First-principles data

Compound; System; Functional; Remark; Result
(Be, Si)-codoped AlN in the rocksalt structure (8.33% and 8.33% of cation sites, respectively); cell and ions relaxed to zero stress, single Al40Be4Si4N48 SQS cell; r²SCAN+rVV10; -; "effective coordination number of Al 6.0; mean bond length of Al 2.007 Å; effective coordination number of Si 5.9; mean bond length of Si 1.921 Å; effective coordination number of Be 4.2; mean bond length of Be 1.881 Å"
m-O2Zr; pair made of a N atom occupying an O lattice site and a N atom occupying an O lattice site, charge +3, spin 1/2, on the O site with 3 Zr at a mean 2.09 Å and the O site with 3 Zr at a mean 2.09 Å, about C1 symmetry, nucleus: O with 4 Zr at 2.13 to 2.33 Å, 2.83 Å from the atom with the most spin; HSE06; -; "principal ¹⁷O hyperfine value (smallest in size) 0.01 MHz; principal ¹⁷O hyperfine value (middle in size) -0.22 MHz; principal ¹⁷O hyperfine value (largest in size) -7.06 MHz; core-polarization part of the isotropic ¹⁷O hyperfine coupling 1.57 MHz"
Ti diffusion in bulk Rh; -; PBEsol; the same calculation in r2SCAN missed its lab check; migration barrier of the pair of substitutional Ti and a vacancy on Rh sites 2.11 eV
silanol-terminated SiO2 (α-cristobalite, (101) face) with 4.9 single ≡Si–OH sites per nm²; "N atom (in Cl3H2NW; bonded to 2 H and W) of the adsorbed product of the step O-WCl4* + NH3 → O-WCl3(NH2)* + HCl (earlier: WCl5 binds at O-H and loses Cl as HCl), adsorption density 0.61 nm⁻²"; r²SCAN on r²SCAN+rVV10 geometries; the product may have lower forms; "Bader charge of N (ground state) -1.21 e; Bader charge of N (with the core hole, counting its charge) -1.24 e; adsorbate's gain of Bader electrons with the core hole (which overstates the charge transfer) 0.20"
diamond (C); pair made of Be at a substitutional site and O at a substitutional site, total magnetic moment 0 μB for q = 0 and 1 μB for q = -1; r²SCAN; such values missed their lab check; emission width at 0 K (hole capture at charge -1) 0.31 eV
chlorinated α-Al2O3(0001), with 5.1 terminal Cl and 5.1 bridging OH per nm²; "surface Al atom (bonded to 3 O and Cl, and to O of the adsorbate; 1.8 Å below the adsorbate-free surface's top heavy atom) beside the adsorbed product of the step O-H* + AlMe2(OiPr) → O-AlMe(OiPr)* + CH4, coverage 0.73 per nm²"; HSE06 ΔSCF on r²SCAN+rVV10 geometries; "its lab check passed, but had no case like this; its calibration, in a metal, may not carry over; the product may have lower forms"; core-level Al 2p3/2 binding energy (from the vacuum level of the adsorbate-free surface, calibrated to one measured line) 81.69 eV
bixbyite O3Sc2; Ge interstitial, in the lowest-energy configuration along its migration path; PBEsol; not checked against measurements; relaxation volume (charge 0) 15.2 Å³
rhombohedral perovskite AlLaO3; Ni interstitial; DD-RSH-CAM; "a lower state may be missing; less sure for a partly filled d or f shell; r2SCAN misplaces the host's 4f levels; the carriers may be the host's own; a charge may not be stable; the host's gap may be too wide; this method missed its lab check"; "transition level above valence band (+4/+2) 0.55 eV; transition level below conduction band (+4/+2) 5.86 eV"
gaseous Zr(OMe)4(OH2); name: aquatetramethoxozirconium; G0W0@ωB97X-D3(BJ)//ωB97X-D3(BJ); not checked against measurements; "binding energy of occupied level 1 (counted from the highest, with levels of like energy grouped) 9.9 eV; binding energy of occupied level 2 (counted from the highest, with levels of like energy grouped) 10.2 eV; binding energy of occupied level 3 (counted from the highest, with levels of like energy grouped) 10.6 eV; binding energy of occupied level 4 (counted from the highest, with levels of like energy grouped) 10.9 eV; binding energy of occupied level 5 (counted from the highest, with levels of like energy grouped) 13.2 eV; binding energy of occupied level 6 (counted from the highest, with levels of like energy grouped) 14.6 eV"
rhombohedral BaO3Ti; Sc atom occupying a Ba lattice site, best-case growth conditions for incorporation, μ_Sc = -2.98 eV and μ_Ba = -2.32 eV with the elemental standard states as zero; r²SCAN with HSE06 band edges; not checked against measurements; "formation energy with Fermi level at valence band top (charge +1) -1.79 eV; formation energy with Fermi level in mid gap 0.19 eV"
surface-hydroxylated bixbyite-structured In2O3(111) bearing 3.4 bridge-bonded OH per nm²; "O atom (in C2F3O2; bonded to C, and to In of the surface; one of 2 alike) of the adsorbed product of the step OH* + CF3COOH → O2CCF3* + H2O, adsorption density 0.56 nm⁻²"; PBEsol ΔSCF on r²SCAN+rVV10 geometries; "not checked against measurements; the product may have lower forms"; core-level O 1s binding-energy shift (relative to O bonded to C in gaseous CF3COOH) -2.81 eV
a shorted capacitor of polar (Pca21) Hf0.5Zr0.5O2 (001) between W(110) electrodes; 8 cation planes thick, ordered alloy, bcc W strained to fit the film, abrupt single-domain model, polarization counted from cubic fluorite, with Sc in place of all the outermost cations and 1/2 O removed for each outermost cation at its top interface, at the bottom electrode; LDA on r²SCAN+rVV10 geometries; "the same calculation in r2SCAN+rVV10 missed its lab check; includes any change in the interface's bonding"; change in the electron barrier on polarization switching (pointing away from the electrode minus toward it) -0.58 eV
amorphous In-Ga-Zn oxide (In:Ga:Zn = 5:1:6); "In atom (neighbours O at 2.04, 2.09, 2.14, 2.16 and 2.29 Å; nearest metal In at 3.07 Å; 2.15 Å from the defect) at an O vacancy (charge +2; the missing O was bonded to 3 In; nearest metals In at 2.1 Å, In at 2.3 Å, In at 2.4 Å, In at 3.0 Å and In at 3.2 Å)"; HSE06 on r²SCAN geometries; "such values missed their lab check, which had only other elements; a learned potential made the glass"; "quadrupole coupling C_Q of ¹¹⁵In -249 MHz; field-gradient asymmetry η 0.69"
layered hexagonal GaN co-doped with 25 cat% Zn and 25 cat% Ge, held flat; cell and ions relaxed to zero stress, single Ga24Zn12Ge12N48 SQS cell; r²SCAN; not checked against measurements; energy relative to the wurtzite phase 463.2 meV per formula unit
a single Mg adatom on bare GaN(10-10); unreacted with the surface; PBEsol; "the same calculation in r2SCAN+rVV10 missed its lab check; the intact adatom is only metastable"; binding energy against the free atom (positive if bound) 1.66 eV
amorphous In-Ga-Zn oxide (In:Ga:Zn = 10:1:1); O atom (of those within 4 Å) whose 1s level changes most at an O vacancy (charge 0); r²SCAN ΔSCF; "not checked against measurements; a learned potential made the glass; some sites may ionize in a larger cell; some sites aren't minima in HSE06; some sites include a lasting rearrangement of the glass"; core-level O 1s binding-energy shift (relative to its element's mean in the defect-free film, mean over the 8 sites where it's bonded to 4 In) -0.02 eV